HSE06-D3(BJ)//r2SCAN+rVV10 gives the reaction O-H* + SnCl4 → O-SnCl3* + HCl on dehydrated a-SiO2 (1.4 free OH nm⁻², strained and exposed Si) (1.45 nm² cell) (remark: r2SCAN+rVV10 missed its lab check on barriers; one patch of a glass that a learned potential made; the slab has a lower form) an activation barrier (from the adsorbed state) of 1.07 eV and a transition-state energy (relative to the separated reactants) of 0.10 eV. rev-vdW-DF2//r2SCAN+rVV10 gives the reaction GeH3SiH3(g) → GeH2SiH3* + H* (dissociative adsorption) at two neighbouring rebonded atoms at a step's foot (bare Si and bare Si) on 2×1-reconstructed Si(001) with rebonded SB steps, otherwise H-terminated (4.73 nm² cell) (remark: r2SCAN+rVV10 missed its lab check on barriers) an activation barrier (from the adsorbed state) of 0.02 eV, a transition-state energy (relative to the separated reactants) of -0.65 eV, a reverse barrier of 2.06 eV and an overall barrier (largest rise from any state to a later one) of 0.02 eV.